Calculated properties

compound  space group  case  method  remark  result
InAlO3  R3c, No. 161  lattice fixed to that of BiAlO3  rSCAN  -  calculated energy gap 2.5 eV
ordered Sc0.5Al0.5N  P4/mmm, No. 123  biaxial ε∥ = +1.6%, (110) plane  DFT (LDA)  without LO-TO splitting  highest Γ-point phonon frequency 620 1/cm
PtNi3  Cmmm, No. 65  sheared by +3% between the [010] and [100] axes  MACE-MPA-0 (machine-learned potential)  -  strain-induced change in total energy 4.402 meV/atom; τ 3.818 GPa
ordered NaBiS1.5Se0.5  Imm2, No. 44  -  DFT-PBE  -  volume per atom 25 Å³/atom
TaAl3  Imm2, No. 44  -  DFT-PBE  -  mean density of states in a window of roughly ±0.2 eV centred on EF 0.383 states/eV per atom; mean magnitude of the group velocity on the Fermi surface 6.628 10⁵ m/s; Drude plasma energy ħω_p averaged over directions 6.043 eV; (ρλ)_avg over directions 11.54 10⁻¹⁶ Ω m²
Ag2MnV3O8  R3m, No. 160  -  hybrid DFT (HSE06)  not the ground state  net spin moment 0.6 Bohr magnetons per atom
Ti2WPdSi4  Pm, No. 6  -  DFT-PBEsol  -  calculated energy gap 0.0 eV
rhombohedral LaWN3  -  -  DFT-PBEsol  -  enthalpy of formation -1.2 eV atom⁻¹
ordered CuCl0.25I0.75  Cm, No. 8  -  GFN1-xTB (tight binding)  -  B0 53 GPa
SnSiO4  C2221  -  PBE0@PBE  -  calculated energy gap 5.5 eV
Ta2WN3  R32, No. 155  -  DFT (r2SCAN)  -  calculated energy gap 0.0 eV
GeSi3O8  P3  -1% biaxial strain in the (0001) plane  DFT (r2SCAN)  -  (0001) out-of-plane strain 0.252 %
ordered Ta0.2Nb0.8N  Amm2, No. 38  biaxial ε∥ = +0.8%, (010) plane  MACE-MPA-0 (machine-learned potential)  -  strain-induced change in total energy 3.245 meV/atom; mean in-plane stress (negative in compression) 5.887 GPa
ordered Ga0.625Al0.375Se  P3m1, No. 156  ε_biax = +3% in the (0001) plane, all other strains zero  PBE+D3(BJ)  -  electron band mass 0.12 mₑ
Heusler MnPd2Sb  -  -  r²SCAN+rVV10  -  calculated energy gap 0.0 eV
PbSrSn2O6  P4/mmm, No. 123  -  DFT-PBE  -  enthalpy of formation -1.8 eV atom⁻¹
CuZn3Sn2  Pmm2, No. 25  -  SevenNet-0 (machine-learned potential)  doubtful: it relaxed to a cell whose proportions differ from the given one's by over 8%; without LO-TO splitting  highest Γ-point phonon frequency 203 1/cm
ScYAl2O6  R32, No. 155  -  PET-MAD-S 1.6 (machine-learned potential)  -  volume per atom 10 Å³/atom
Li4CuF5  R-3m, No. 166  -  PET-MAD-S 1.6 (machine-learned potential)  -  volume per atom 9 Å³/atom
ordered NbSe1.5Te0.5  P3m1, No. 156  biaxial ε∥ = +2%, (0001) plane  DFT (LDA)  -  mean density of states in a window of roughly ±0.2 eV centred on EF 0.966 states/eV per atom
Mg4S2SeTe  P3m1  -  DFT-PBEsol  -  harmonic mean of the directional hole effective masses 0.458 mₑ
Lu2Si2O7  C2/m  on the lattice of Sc2Si2O7  DFT-PBE  doubtful  harmonic mean of the directional hole effective masses 1.766 mₑ
cuprostibite (Cu2Sb)  -  -  rSCAN  -  mean density of states in a window of roughly ±0.4 eV centred on EF 0.283 states/eV per atom
K2NiF4-type Ca2SiO4  I4/mmm  +2% biaxial strain in the (110) plane, other dimensions held  DFT (r2SCAN)  -  electron band mass 0.64 mₑ